We ran r2SCAN+rVV10, quasi-harmonic to first order on AlAs<sub>2</sub>K<sub>2</sub>Li (#72) and found that its r2SCAN-calculated average linear thermal expansivity at T = 300 K is 21.0 10⁻⁶/K, its r2SCAN-calculated mean Grüneisen constant at 300 K is 1.17 and its isochoric temperature derivative of pressure at 300 K from r2SCAN is 1.83 MPa/K.